First-principles data

We ran r2SCANh on CoF3 (P42/mnm) and found that its magnetization M is 0.00 Bohr magnetons per atom.
When KBaCrF6 (P3m1) is calculated with r2SCAN+U (remark: the magnetic order is undecided), the magnetization M is 0.33 Bohr magnetons per atom.
We ran HSE06 on TlCdF3 fluoroperovskite (Pm-3m, no. 221) and found that its magnetization M is 0.00 Bohr magnetons per atom.
We ran PBE on hexagonal LaPdP (P6_3/mmc, no. 194) and found that its magnetization M is 0.00 Bohr magnetons per atom.
When triclinic LiCuFe2S4 (P-1, no. 2) is calculated with r²SCAN, the magnetization M is 0.00 Bohr magnetons per atom.
When tetragonal CaYON (P4/mmm, no. 123) is calculated with r²SCAN, the magnetization M is 0.00 Bohr magnetons per atom.
We ran r²SCAN on Zr2Os2Rh3B4 (Fmmm) and found that its magnetization M is 0.00 Bohr magnetons per atom.
We ran HSE06 on Ga4HfO8 (C2/m) and found that its magnetization M is 0.00 Bohr magnetons per atom.